When CsRbSnCl₄ (I4mm, tetragonal) is calculated with r2SCAN+rVV10, the Sn–Cl nearest-neighbor distance is 2.70 Å, the Rb–Cl nearest-neighbor distance is 3.19 Å and the Cs–Cl nearest-neighbor distance is 3.35 Å.
When La₂ScAlS₆ (P2₁/c, monoclinic) is calculated with r2SCAN, the bulk modulus B is 83 GPa.
We ran r2SCAN on Th₂BeSiC (P2₁/m, monoclinic) and found that its DOS(EF) (with SOC) is 0.32 per eV per atom.
When UTcNi₂ (P4/mmm, tetragonal) is calculated with r2SCAN, the ħω_p is 4.47 eV, the root-mean-square Fermi velocity is 3.56 ×10⁵ m/s, the interconnect figure of merit ρλ is 10.3 ×10⁻¹⁶ Ω m², the lowest plasma frequency ωp is 4.38 eV, the ωp,max is 4.63 eV and the product of resistivity and electron mean free path along the most favourable axis is 9.06 ×10⁻¹⁶ Ω m².